Calculations on GaSiSr (Pmmm) with optPBE-vdW yield a DOS near E$_F$ (about ±0.2 eV) of 0.396 states/eV per atom.

Calculations on AuO$_2$Y$_2$ (I4/mmm) with MACE-MPA-0 (machine-learned potential) (remark: without LO-TO splitting) yield a highest Γ-point phonon frequency of 473 cm^-1.

With DFT-LDA, we obtain for AsClSr$_2$ (R$\bar{3}$m) ((0001)-plane biaxial strain: +1%) (remark: without LO-TO splitting) a highest Γ-point phonon frequency of 165 cm^-1.

With DFT-LDA, we obtain for Br$_2$GaI (P6$_3$/mmc) ((11$\bar{2}$0)-plane biaxial strain: -0.5%) (remark: doubtful: it relaxed to a cell whose proportions differ from the given one's by over 8%) a volume per atom of 35 Å^3/atom.

Calculations on ZrPtRuZn (F-43m) with HSEsol yield a DOS near E$_F$ (about ±0.2 eV) of 0.068 states/eV per atom.

With rev-vdW-DF2, we obtain for AlTe (R-3m) a ΔE$_f$ of -0.4 eV atom⁻¹.

Calculations on CdZn3SeTe3 (Amm2) (+0.5% biaxial strain in the (010) plane) with Stillinger-Weber (force field) yield a strain energy per atom of 0.399 meV per atom and an average in-plane stress (tensile positive) of 0.457 GPa.

Calculations on cubic titanium carbide (+2% [111] uniaxial strain, lateral dimensions fixed) with PET-MAD-S 1.6 (machine-learned potential) yield a strain energy per atom of 5.877 meV per atom and a longitudinal stress in uniaxial tension (+) or compression (−) of 9.247 GPa.